- α-quartz SiO2, point defect C_Si, charge 0, C2 symmetry, local vibrational mode: the 2nd highest of 6, in a phonon gap: RPBE at r²SCAN's lattice (remark: its lab check passed, but had no case like this) harmonic wavenumber 957 cm-1
- diamond cubic Si [Fd-3m], C on Si's site next to interstitial N, charge 0, C1 symmetry, local vibrational mode: the 3rd highest of 5, mainly a stretch of Si-C: HSE06 at r²SCAN's lattice harmonic wavenumber (64-site cell, one k-point) 688 cm-1